Calculated properties

hydroxylated monoclinic ZrO2(-111), with 4.5 bridging OH per nm², MoCl5 adsorbed on a full inhibitor layer of bis(dimethylamino)dimethylsilane (bound by SiMe2(NMe2)2 + H* → SiC4H12N* + C2H7N; 2.3 per nm²), less one molecule per cell,, 1.33 nm² cell by r²SCAN+rVV10 -> shortest distance from the molecule's Cl to the surface's Zr 2.68 Å, shortest distance from the molecule's Mo to the surface's O 1.76 Å, height of the precursor's Mo above the undisturbed layer's top heavy atom -1.0 Å, net Bader charge of the adsorbed molecule -0.59 e